Simulation summary

[PBEsol] bare Pt(111), band of the Mo-O stretch of O bonded to Mo and Pt (one mode per cell) at the reacting site after the step MoO2Cl2 → MoO2Cl* + Cl*, 1.1 nm² cell (remark: such values missed their lab check in r2SCAN+rVV10; the product may have lower forms): harmonic wavenumber = 786 cm-1
[HSE06 ΔSCF on r2SCAN+rVV10 geometries] α-cristobalite SiO2(101) with 4.9 Q³ silanols/nm², C atom (in C4H9O2Sb; bonded to H, O and C) of the adsorbed product of the step O-Sb(OEt)2* + H → O-Sb(OEt)(OCHMe)* + H2 (earlier: Sb(OEt)3 binds at O-H and loses OEt as EtOH), surface coverage 0.61 nm⁻² (remark: its lab check passed, but had no case like this; the product may have lower forms; less sure, as electrons probably drifted into a level that the hole pulls down; about the mean of a spin-split line): core-level C 1s binding energy (from the vacuum level of the adsorbate-free surface, calibrated to one measured line) = 291.14 eV
[r2SCAN] non-crystalline Ga-Zn oxide of metal composition Ga:Zn = 5:1, O atom (bonded to 2 Ga and 1 Zn; 2.58 Å from the defect) at an O vacancy holding one H (charge +1; as H on metal; the missing O was bonded to 3 Ga; nearest metals Ga at 1.6 Å, Ga at 1.9 Å, Ga at 2.3 Å, Ga at 3.2 Å and Ga at 3.6 Å) (remark: such values missed their lab check; a learned potential made the glass; includes a lasting rearrangement of the glass): quadrupole coupling C_Q of ¹⁷O = -3.38 MHz, field-gradient asymmetry η = 0.82
[DD-PBE0 on HSE06 geometries] α-GaN, Li–Sn defect pair (Li_Ga–Sn_Ga), charge 0, spin 1/2, about C1 symmetry, nucleus: Ga with 4 N at 1.94 to 1.95 Å, 3.51 Å from the atom with the most spin: quadrupole coupling eQVzz/h of ⁶⁹Ga = 1.19 MHz, net spin on the atom (in its Voronoi cell) = -0.002 electrons
[r2SCAN+rVV10] hydroxylated α-Al2O3(0001) surface bearing 15.3 bridging OH per nm², reaction O-H* + O-Ta(OH)4* → (O)2Ta(OH)3* + H2O (condensation; following O-H* + TaCl5 → O-TaCl4* + HCl and then O-TaCl4* + H2O → O-TaCl3(OH)* + HCl and then O-TaCl3(OH)* + H2O → O-TaCl2(OH)2* + HCl and then O-TaCl2(OH)2* + H2O → O-TaCl(OH)3* + HCl and then O-TaCl(OH)3* + H2O → O-Ta(OH)4* + HCl; the grafted Ta is bonded to one O and two OH of the surface), in-plane supercell area of 1.37 nm²: H-O distance at the transition state (a bond that the reaction forms) = 1.14 Å, O-H distance at the transition state (a bond that the reaction breaks) = 1.29 Å, Ta-O distance at the transition state (a bond that the reaction breaks) = 2.20 Å, lower bound on the transition state's imaginary frequency = 467 cm-1
[rev-vdW-DF2] reaction NiCp(NO)* → Ni(cyclo[CCHCHCHCH])(NO)* + H* on Al/Ni-terminated NiAl(110) precovered with 2.1 CH3CH(CH2)CH3 per nm², in-plane cell area 0.94 nm²: C-H distance in the transition state (breaking bond) = 1.74 Å, magnitude of the transition state's imaginary frequency (rigid slab) = 722 cm-1, net Bader charge on the adsorbate in the transition state = -2.17 e, zero-point correction to the forward barrier = -0.22 eV
[harmonic transition-state theory on RPBE//rev-vdW-DF2] surface reaction SiH2I(ads) → SiH2(ads) + I(ads) on ScSi(010) with mixed Sc/Si termination (c < a < b): log10 of the backward rate constant in s⁻¹ (300 °C, per site at unit coverages) = 4.3
[r2SCAN+rVV10] niobium cluster (n = 5) on a monolayer WS2 support, non-reacted adsorption configuration (remark: this method missed its lab check; the flat form isn't level): energy of the heaped or upright form less the flat-lying form = -1.63 eV
[r2SCAN] amorphous phase of In-Ga-Zn-O with 4:1:1 cation stoichiometry, O atom (bonded to 3 In and 1 Zn; 3.04 Å from the defect) at an O vacancy (charge +2; the missing O was bonded to 2 In and 1 Zn; nearest metals Zn at 1.9 Å, In at 1.9 Å, In at 2.3 Å, In at 3.1 Å and In at 3.2 Å) (remark: such values missed their lab check; a learned potential made the glass; the sign means little, as η is near 1): quadrupole coupling C_Q of ¹⁷O = -3.00 MHz, field-gradient asymmetry η = 0.94
[r2SCAN ΔSCF on r2SCAN+rVV10 geometries] (0001)-oriented β-Si3N4 with surface concentrations of 6.0 × 10¹⁴ OH/cm² and 6.0 × 10¹⁴ NH/cm², N atom (in C11H24N3Zr; bonded to 2 C and Zr; N-C 1.45 Å, N-Zr 2.06 Å) of reacted ZrCp(NMe2)3 (turned into C11H24N3Zr (with H from the slab, on O)), surface coverage 0.67 nm⁻² (remark: its lab check passed, but had no case like this; the surface is metastable, as it has a lower form; other products may be lower): core-level N 1s binding energy (from the vacuum level of the adsorbate-free surface, calibrated to one measured line) = 402.82 eV, core-level N 1s binding-energy shift (relative to the substrate's own line) = 0.00 eV, initial-state part of the N 1s shift (relative to the substrate's own line) = -0.08 eV, final-state (screening) part of the N 1s shift (relative to the substrate's own line) = 0.08 eV
[r2SCAN] non-crystalline In-Ga oxide of metal composition In:Ga = 1:5, O atom (bonded to 3 Ga; to 2 Ga without the defect; 3.54 Å from the defect) at an O vacancy holding one H (charge +1; as H on metal; the missing O was bonded to 3 Ga; nearest metals Ga at 1.9 Å, Ga at 2.1 Å, Ga at 2.4 Å, Ga at 3.4 Å and Ga at 3.6 Å) (remark: not checked against measurements; a learned potential made the glass; includes a lasting rearrangement of the glass; without the cell's charged background, about 0.2 eV higher per unit of positive charge; with the core hole its sign may differ): initial-state O 1s binding-energy shift (relative to its element's mean in the defect-free film) = -0.36 eV, initial-state O 1s binding-energy shift (relative to the same atom without the defect) = 0.43 eV
[rev-vdW-DF2] clean (111) surface of iridium, band of the Ir-H stretch of IrH bonded to 9 Ir (one mode per cell) at the reacting site before the step Et* + H* → C2H6 (earlier: C2H6 dissociates at a bond to H), in-plane cell area of 1.0 nm² (remark: not checked against measurements): infrared intensity (per cell, field normal to the surface) = 0.6 km/mol
[rev-vdW-DF2//r2SCAN+rVV10] bare GeO2 rutile (110), etch step CF4(g) → CF3 (on 1 O) + F (on 1 Ge) (CF4 breaking its C-F bond), simulation cell of 1.07 nm² (remark: not checked against measurements; sensitive to the slab's thickness): activation barrier (from the adsorbed state) = 1.86 eV, transition-state energy (relative to the separated reactants) = 1.57 eV, reverse barrier = 2.81 eV, overall barrier (largest rise from any state to a later one) = 1.86 eV
[r2SCAN on r2SCAN+rVV10 geometries] amorphous Ga2O3, reaction Ga-O + NH3 → Ga-NH2 + H-O of one molecule with one Ga-O bond, mean over 3 typical bonds (remark: the same calculation in r2SCAN+rVV10 missed its lab check on reaction energies; a learned potential made the glass; the search is unsure in glasses with a metal; at some sites the attacked bond doesn't fully break; at some sites it includes a lasting rearrangement of the glass): reaction energy (from the free gas and the empty glass, negative if favourable) = 1.33 eV
[HISS] rhombohedral AlLaO3 in R-3c, #167, substitutional Co on the Al site, spin magnetic moments of 2 and 3 μB in charge states 0 and -1, respectively, metastable in charge state 0 (remark: a lower electronic state was found): mass-weighted displacement ΔQ between the charge states (0/-1) = 1.73 amu^½ Å, largest displacement of an atom between the charge states (0/-1) = 0.14 Å
[r2SCAN ΔSCF on r2SCAN+rVV10 geometries] hydroxylated monoclinic ZrO2(-111), with 2.3 terminal OH, 2.3 bridging OH and 2.3 H2O per nm², Hf atom (in C9H24HfN3; bonded to 3 N, and to 3 O of the surface) of the adsorbed product of the step O-H* + Hf(NEtMe)4 → O-Hf(NEtMe)3* + HNEtMe, coverage 0.75 per nm² (remark: not checked against measurements; the product may have lower forms; less sure for a transition metal in a compound): core-level Hf 4f7/2 binding-energy shift (relative to Hf bonded to 4 N in gaseous Hf(NEtMe)4) = 0.36 eV, initial-state part of the Hf 4f7/2 shift (relative to Hf bonded to 4 N in gaseous Hf(NEtMe)4) = 1.21 eV, final-state (screening) part of the Hf 4f7/2 shift (relative to Hf bonded to 4 N in gaseous Hf(NEtMe)4) = -0.85 eV